Calculated properties

Formula, Symmetry, Case, Functional, Theoretical lowest direct band-gap energy E_dir [eV]
Ba2SnTiO6, Fm-3m, +1% uniaxial strain along [001], GGA-PBEsol, 2.893
MgVAsO6, Cm, +1.5% uniaxial strain along [001], PBE0, 4.636